Calculated properties

## Mg₅S₄Se (R3m)
HISS results
theoretical energy gap: 4.24 eV

## LaSnSbO6 (P312)
HSE06 results
theoretical energy gap: 5.12 eV

## D022 VPt₃ (I4/mmm), uniaxial strain ∥ [110]: +0.75%
HSE06 results
theoretical energy gap: 0.00 eV

## Be4Se3O (P-43m)
LDA results
theoretical energy gap: 1.47 eV

## alpha-zirconium (P6₃/mmc), sheared by +1.5% between the [112̄0] and [0001] axes
optB88-vdW results
theoretical energy gap: 0.00 eV
experiment: unstrained Zr (hexagonal, P63/mmc): band gap = 0 eV (a metal, no gap)

## gadolinium vanadate (P2/c), in the unit cell of GdTaO₄
HSE06 results
theoretical energy gap: 3.63 eV

## ZnHg₂S₃ (Cc)
PBEsol results
theoretical energy gap: 0.15 eV

## Cr₂MoCo (Fm3̄m)
PBEsol+SOC results
remark: doubtful
theoretical energy gap: 0.00 eV

## KTlPbI₄ (Cm)
AM05 results
theoretical energy gap: 2.35 eV

## CdGa₄P₄Se (R3m), sheared by +1.8% between the [11̄00] and [112̄0] axes
r²SCAN results
theoretical energy gap: 1.62 eV

## Sn3TeSe5 (R3), +1.5% biaxial strain in the (0001) plane
DD-r2SCANH results
theoretical energy gap: 0.86 eV

## Mo2Ru4AgAl (R-3m)
HSE06 results
theoretical energy gap: 0.00 eV